When Co7Ga in Fm-3m, #225 is calculated with HSE12 (remark: doubtful: the cell isn't fully relaxed; without LO-TO splitting), the maximum zone-center phonon frequency (no LO-TO splitting) is 291 cm^-1.